Computed values

DFT-HSE06 run on akimotoite (MgSiO3) [R-3], -3% equibiaxial strain in (0001), other strain components zero finished: calculated direct gap Eg,dir = 8.457 eV; vs lab value: unstrained MgSiO3 (enstatite, Pbca): band gap = 8.8 eV (300 K, normal-incidence specular reflectance)
DFT-PBE run on Al1 In1 O3 [R3c], +0.5% equibiaxial strain in (0001) finished: calculated direct gap Eg,dir = 2.230 eV
HSE06@PBE run on Li2GaAlO4 [C2/m], +1.5% biaxial strain in the (010) plane finished: calculated direct gap Eg,dir = 6.593 eV
WC run on As3 La1 O8 [Cm] finished: calculated direct gap Eg,dir = 2.417 eV
DFT-PBE run on elpasolite (K2NaAlF6), -2.25% equibiaxial strain in (111) finished: calculated direct gap Eg,dir = 7.347 eV
DFT-PBEsol run on geikielite (MgTiO3), pressure: 3 GPa finished: calculated direct gap Eg,dir = 3.677 eV; vs lab value: MgTiO3 (geikielite, R-3) at ambient pressure: band gap = 3.7 eV
HSE06@PBE run on Ge2CdZnO4 [Pm] finished: calculated direct gap Eg,dir = 1.647 eV
DFT-HSE06 run on Ga2 In1 N7 Sc2 Y2 [Imm2] finished: calculated direct gap Eg,dir = 2.292 eV